GGA-PBE predicts that Na4Cd2CS2 [P4/mmm] has a density of 3.402 g/cm³, a mean distance to the nearest neighbour of 2.633 Å, a lattice constant a of 4.746 Å, a lattice constant c of 8.515 Å and a mean distance from the Cd site to its 2 nearest neighbours of 2.373 Å.